According to HSE06, a neutral W antisite on the Co site (site 1 of 4) in Co9Nb2W (No. 123) (48-atom cell) has a N(E) within ~0.4 eV of E_F of 0.461 states/eV per atom. According to vdW-DF2, substitutional Mo on the Si site in C2N4Si (No. 224) (1 in 8) has a net spin magnetic moment per cell of 1.999 μ_B and a largest atomic spin magnetic moment of 1.212 μ_B.